Computed values

When an Ag dopant on a Pt site (Ag(Pt)) (site 1 of 2) in Fe1 Pt3 (space group P4/mmm) (1/24 substitution) is calculated with r²SCAN, the a-axis length is 3.908 Å, the cell parameter along the c axis is 3.852 Å, the average nearest-neighbor distance at the 12-coordinate dopant site is 2.769 Å and the volume change per atom is 0.385 %.

When a Hg dopant on a Cu site (Hg(Cu)) (site 2 of 2) in Al1 Cu2 Ga1 S2 Se2 (space group C2) (1/10 substitution) is calculated with r²SCAN, the a-axis length is 7.834 Å, the cell length b is 10.83 Å, the cell parameter along the c axis is 5.495 Å, the average nearest-neighbor distance at the 4-coordinate dopant site is 2.717 Å and the volume change per atom is 2.691 %.

When a Re dopant on a Ni site (Re(Ni)) in Ba3 Ni1 O4 (space group R-3c) (1/4 substitution) is calculated with r²SCAN, the a-axis length is 7.880 Å, the cell parameter along the c axis is 16.71 Å, the average nearest-neighbor distance at the 3-coordinate dopant site is 1.825 Å and the volume change per atom is 1.595 %.

We ran r²SCAN on Al substituting for Sn in Ag2ZnSnTe4 (space group I-42m) (1 in 4) and found that its a-axis length is 6.219 Å, its cell parameter along the c axis is 13.08 Å, its average nearest-neighbor distance at the 4-coordinate dopant site is 2.650 Å and its volume change per atom is -1.712 %.

When a Cl dopant on a S site (Cl(S)) in Cd1 Cu2 S2 Se2 Si1 (space group C2) (1/8 substitution) is calculated with r²SCAN, the a-axis length is 11.92 Å, the cell length b is 5.675 Å, the cell parameter along the c axis is 5.655 Å, the average nearest-neighbor distance at the 4-coordinate dopant site is 2.961 Å and the volume change per atom is 2.894 %.

When Zn2SiSe4 (space group I-42d) is calculated with HSE06, the a-axis length is 8.824 Å, the cell parameter along the c axis is 8.468 Å, the density is 4.783 g/cm³, the mean nearest-neighbour (NN) spacing is 2.332 Å and the avg. distance from Si to its 4 NNs is 2.283 Å.

When baddeleyite-type TiO2 (space group P21/c) is calculated with r²SCAN, the a-axis length is 4.804 Å, the cell length b is 4.867 Å and the cell parameter along the c axis is 5.040 Å.

We ran r²SCAN on Al substituting for Cd (next to 1 S, 1 Se and 2 Te) in Cd4SSe2Te (space group Pma2) (1 in 16) and found that its a-axis length is 8.754 Å, its cell length b is 8.704 Å, its cell parameter along the c axis is 6.165 Å, its average nearest-neighbor distance at the 4-coordinate dopant site is 2.503 Å and its volume change per atom is -0.145 %.

We ran r²SCAN on a Cd dopant on a Zn site (Cd(Zn)) (site 1 of 2) in Mg1 Te3 Zn2 (space group P2_1) (1/8 substitution) and found that its a-axis length is 6.272 Å, its cell length b is 6.264 Å, its cell parameter along the c axis is 9.917 Å, its average nearest-neighbor distance at the 4-coordinate dopant site is 2.810 Å and its volume change per atom is 1.776 %.

We ran r²SCAN on Au1 Ba4 Sr1 (space group P2_1/m) and found that its a-axis length is 7.134 Å, its cell length b is 8.719 Å and its cell parameter along the c axis is 10.60 Å.

When Zr2RuPt3Si4 (space group P-4m2) is calculated with r²SCAN, the a-axis length is 3.914 Å and the cell parameter along the c axis is 10.43 Å.

When a Te dopant on a Se site (Te(Se)) (site 1 of 2) in Ba4 S1 Se3 (space group Pmmm) (doped with 16.7% tellurium) is calculated with HSE06, the a-axis length is 4.678 Å, the cell length b is 6.642 Å, the cell parameter along the c axis is 9.388 Å, the average nearest-neighbor distance at the 6-coordinate dopant site is 3.430 Å and the volume change per atom is 2.394 %.